Task: estimate the r2SCAN + transition-state theory with a kT/h prefactor result for O-vacancy defect near the interface of an amorphous Al2O3 film on amorphous In3GaZn2O8 (0.4 Å into the amorphous Al2O3 from interface 2, total charge +2, reaction: H in the O vacancy + H on a nearby anion → the vacancy + H2) (remark: one path at one site in one model; not checked against measurements).
Answer: decadic logarithm of the forward rate constant in 1/s, corrected for zero-point energy, at 125 °C 4.9, decadic logarithm of the forward rate constant in 1/s, corrected for zero-point energy, at 400 °C 8.4, base-10 logarithm of the reverse rate constant (s⁻¹) including zero-point energy at 125 °C 9.7 and base-10 logarithm of the reverse rate constant (s⁻¹) including zero-point energy at 400 °C 11.2